With r2SCAN+rVV10, we obtain for Sr2CuCrO3S (space group P4/nmm) an elongation of the Wulff shape of 1, a flatness of the crystal's equilibrium form of 1.22, a weighted surface energy γ̄ (Wulff shape) of 1.08 J m⁻² and a formation energy at a particle size of 5 nm of -2.214 eV per atom.

Calculations on a (011)-oriented surface of ordered Hf0.5Ti0.5O2 (space group P21212) with DFT-r2SCAN (remark: perhaps lowered by a distortion) yield a surface energy γ of 1.25 J m⁻².

With a hydrogen-like model (on r2SCAN's band mass), we obtain for an interstitial Cu atom in BaSr2O3 (space group P-3m1) (remark: a hydrogen-like estimate) a depth of the donor charge transition level from the CBM of 0.01 eV.

Calculations on a (110)-oriented surface of beta-LiAsSe2 with DFT-r2SCAN yield a surface energy γ of 0.18 J m⁻².

With r2SCAN+rVV10, we obtain for the (0001) surface of ilmenite-type ZnTiO3 (space group R-3) an electron affinity at the semilocal level of 3.11 eV and an ionisation potential from a semi-local functional of 6.58 eV.

Calculations on Ga4As3N (space group P-43m) with DFT-HSE06 yield a theoretical band-gap energy of 0.00 eV.

With r2SCANh, we obtain for AgIrS2 (space group R-3m) a formation energy of -0.46 eV per atom.

Calculations on a (21-32)-oriented surface of BaPt3In2 (space group P6/mmm) with DFT-r2SCAN yield a surface energy γ of 0.93 J m⁻².

With DFT-r2SCAN, we obtain for Pm2Eu (space group I4/mmm) an area fraction of {001} facets in the Wulff shape of 18.6 %.

Calculations on In8ZrSi7O28 (space group Cm) with B3LYP yield a magnetic moment of 0.00 Bohr magnetons per atom.

Calculations on BiSc4Te3 (space group P63/mmc) with DFT-r2SCAN yield a theoretical band-gap energy of 0.00 eV.

Calculations on interstitial Fe in BaSn3O4 (space group P-62c) with the study of a defect (r2SCAN, against HSE06's band edges) yield a formation energy of the defect with the Fermi level at mid-gap, under growth conditions that favour it of 2.43 eV and an interstitial formation energy at mid-gap (elemental reference) of 2.34 eV.

Calculations on Cs2TiAs2O8 (space group Pnma) with DFT-r2SCAN yield a cell volume per atom of 19.9 A^3/atom.

Calculations on Hg2GeSe4 (space group I-4) with DFT-r2SCAN yield a bulk modulus B0 of 34 GPa.

Calculations on Ti3GeO8 (space group P2/m) with DFT-r2SCAN yield an EST (hole) of 0.14 eV, an ε_STH − ε_VBM of 0.90 eV and an energy level above the VBM of a hole self-trapped on O of 0.90 eV.

With r2SCAN+rVV10, we obtain for Cs2TiS3 (space group Cmcm) a cell volume per atom of 30.6 A^3/atom.

With r2SCAN+rVV10, we obtain for BiZr4Te3 (space group Pmmn) a cell volume per atom of 25.7 A^3/atom.

With DFT-r2SCAN, we obtain for Sc2GeTe (space group R3m) (non-spin-polarized) a mass density of 5.10 g/cm^3, a cohesive energy of 4.66 eV per atom and an electronic DOS g(EF) of 0.158 per eV per atom.

Calculations on a (100)-oriented surface of alpha-PdBi2 (space group C2/m) with DFT-r2SCAN yield a surface energy γ of 0.31 J m⁻².

Calculations on Th2Pd2Sb (space group P4/mbm) with DFT-r2SCAN yield a bulk modulus B0 of 110 GPa.

With DFT-PBEsol, we obtain for Ba2ZnAs2 (space group Ibam) a magnetic moment of 0.00 Bohr magnetons per atom.

With DFT-r2SCAN, we obtain for HoRh6GeSi3 (space group P-6m2) (remark: 4f moments left out) a magnetic moment of 0.00 Bohr magnetons per atom.

Calculations on a (20-1)-oriented surface of Sc3NiGe3 (space group C2/m) (non-spin-polarized) with DFT-r2SCAN yield a vacuum work function of 3.19 eV.

With DFT-HSE06, we obtain for Zr2N2Se (space group P63/mmc) a theoretical band-gap energy of 1.16 eV.